Computed values

| compound | space group | system | measured | method | remark | net magnetic moment [μB per atom] |
|---|---|---|---|---|---|---|
| hexagonal Co3N | - | - | - | EV93 | - | 0.75 |
| B2 TiAu | Pm-3m | at 2.5 GPa | - | DFT (PBEsol) | doubtful | 0.32 |
| AgAsLiMnTe4 | I-4 | - | - | AM05 | - | 0.51 |
| CoNi5In2 | I4/mmm | - | - | AM05 | - | 0.32 |
| PrRbTe2 | R-3m | - | - | mBEEF | - | 0.50 |
| Fe4PdPt3 | P4mm | - | - | DFT (PBEsol) | - | 1.59 |
| Mn2S6Ti | C2/m | under 1 GPa pressure | - | rev-vdW-DF2 | - | 0.60 |
| GdH3 | P63/mmc | (0001) biaxial strain, ε = +2% | - | mBEEF | - | 1.75 |
| Fe5GaGeMn | Amm2 | +1.5% [010] uniaxial strain | - | DFT (r2SCAN) | - | 1.78 |
| TaFe2B4 | Immm | - | - | DFT (PBEsol) | - | 0.26 |
| CrVO4-type PVO4 | Cmcm | spins parallel | - | DFT (LDA) | - | 0.33 |
| HoCo3Cu2 | P6/mmm | - | - | DFT (PBEsol) | - | 1.26 |
| FeO | P63mc | in the CoO lattice | - | AM05 | - | 1.56 |
| MnTe | P63/mmc | - | - | DFT (LDA) | not the ground state | 1.70 |
| Fe5NiPd3Pt | P4mm | (100) biaxial strain, ε = -0.5% | - | DFT (PBEsol) | - | 1.62 |
| CoPt2W | Cmcm | under 6 GPa pressure | - | v2-sregTM | - | 0.16 |
| Au3CuEu2Pb4 | C222 | - | - | DFT (r2SCAN) | - | 1.40 |
| Au2Si2U | P4/nmm | - | - | hybrid DFT (HSE06) | not the ground state | 0.60 |
| cubic CaVO3 | Pm-3m | - | - | SCAN | - | 0.20 |
| Cu3F8Te | C222 | - | - | MS1 | - | 0.06 |
| GdHO2 | P21/m | - | - | DFT (PBEsol) | - | 1.75 |
| FeIr2 | P-3m1 | parallel magnetic moments | - | PBEsol+SOC | - | 0.75 |
| CrPd3 | I4/mmm | under 2.5 GPa pressure | - | TM | - | 0.74 |
| BFe | Pnma | magnetic ordering: ferromagnetic | BFe (Pnma): saturation moment per atom 0.56 μB (extrapolated to 0 K) | LDA (VWN) | - | 0.54 |
| NaCrF6 | Fm-3m | on the lattice of NaMoF6 | - | DFT (PBEsol) | - | 0.12 |
| Mn3Pt7 | C2/m | - | - | DFT (r2SCAN) | - | 1.35 |
| HfV2SSe5 | P3m1 | on the lattice of HfZr2SSe5 | - | rev-vdW-DF2 | - | 0.25 |
| K2NiCl5 | I4mm | - | - | r2SCAN+SOC | - | 0.12 |
| Al5CoNi4 | P3m1 | under 2 GPa pressure | - | DFT (PBEsol) | - | 0.11 |
| Fe2Ga4Sc | I4/mmm | under 4 GPa pressure | - | DFT (PBEsol) | - | 0.47 |
| Ag2MgTi4Zn | R-3m | - | - | DFT (r2SCAN) | - | 0.35 |
| BCo2 | I4/mcm | magnetic moments reversed on every other (001) plane | BCo2 (I4/mcm): saturation moment per atom 0.507 μB (printed per 3d atom) | AM05 | - | 0.00 |